Computed values

crystal & system & functional & remark & ¹⁴N Fermi contact hyperfine constant [MHz] & ¹⁴N dipolar HFCC A_dip (A∥ = A_iso + 2A_dip) [MHz] \\
\hline
β-trisilicon tetranitride & As dopant on a N site (As_N), charge +1, spin 1/2, on the N site with 3 Si at a mean 1.73 Å, about C3h symmetry, nucleus: N with 3 Si at 1.71 to 1.74 Å, 3.01 Å from the atom with the most spin, mean of 6 alike & r²SCAN on HSE06 geometries & this charge is never the stable one; in a test radical the isotropic part was over 25% off the all-electron value & 2.39 & 0.82 \\